* H atom adsorbed on Rh(111) at a CH precoverage of 4.0 nm⁻², A = 1.01 nm²: rev-vdW-DF2 shortest H–Rh bond length between adsorbate and surface 1.84 Å